Computed values

pristine W(110) compared to a-SiO2 with a surface OH density of 4.1 per nm², initial uptake of (cyclopentadienyl)tris(dimethylamido)hafnium after the inhibitor isopropanol (100 Pa; a layer with a one-molecule gap in each cell wherever it stays), precursor at 10 Pa
functional: transition-state theory on optB88-vdW//r2SCAN+rVV10 (no better than guessing on published processes)
remark: r2SCAN+rVV10 missed its lab check on sticking probabilities; first steps on ideal surfaces, not a film's selectivity; one patch of a glass that a learned potential made; the slab has a lower form; this approach missed its lab check on selectivity; uptake on SiO2 is rough; uptake on W(110) is rough
log10 of the W(110)/SiO2 uptake rate ratio at 150 °C: -12.8
log10 of the W(110)/SiO2 uptake rate ratio at 250 °C: -12.5
log10 of the W(110)/SiO2 uptake rate ratio at 350 °C: -12.2